[Meep, on r2SCAN] Sc₂Ni₆Ga in C2/m, No. 12: wire-grid extinction ratio at 193 nm = 11.3 dB, wire-grid transmittance at 193 nm = 25 %